[r2SCAN with spin-orbit coupling, by independent particles and with the shift to HSE06's gap, at long wavelengths] zavaritskite (BiOF), gap: HSE06, wavelength: 589, thickness: 500: static refractive index (independent-particle approximation with spin-orbit coupling) = 2.18, Δn(ω→0) (IPA+SOC) = 0.119
[r2SCAN with spin-orbit coupling, by independent particles and with the shift to HSE06's gap, at long wavelengths] chalcopyrite CdSiAs2 [I-42d], gap: HSE06, wavelength: 589, thickness: 500: static refractive index (independent-particle approximation with spin-orbit coupling) = 3.27, Δn(ω→0) (IPA+SOC) = 0.028
[r2SCAN with spin-orbit coupling, by independent particles and with the shift to HSE06's gap, at long wavelengths] AgBiW2O8 [C2/m, monoclinic], gap: HSE06, wavelength: 589, thickness: 500: static refractive index (independent-particle approximation with spin-orbit coupling) = 2.29, Δn(ω→0) (IPA+SOC) = 0.112